Calculated properties

We ran HSE06 on the magnesium silver indium selenide Mg2AgInSe4 [No. 121] (at 4 GPa) and found that its calculated band gap is 2.40 eV. As measured, InN (wurtzite, P63mc) has a band gap of 0.69 eV (298 K). We ran LDA on indium mononitride [No. 187] and found that its calculated band gap is 0.00 eV. When beta-lutetium orthoborate is calculated with HSE06, the calculated band gap is 6.98 eV. We ran LDA on Ba2Cu2STeSe [No. 8] (+2% biaxial strain in the (001) plane, other dimensions held) and found that its calculated band gap is 0.87 eV. We ran DD-r2SCANH on the rubidium yttrium scandium selenide Rb2YScSe4 [No. 10] and found that its calculated band gap is 3.12 eV. When CsGaGeSeS3 [No. 1] is calculated with HSE06, the calculated band gap is 2.58 eV. When the Ti-Nb-Zn compound Ti3NbZn2 [No. 123] is calculated with HSE06, the calculated band gap is 0.00 eV. Measurements on SnO2 (rutile, P42/mnm) find a band gap of 3.7 eV. We ran AM05 on tin(IV) oxide [No. 70] and found that its calculated band gap is 0.98 eV.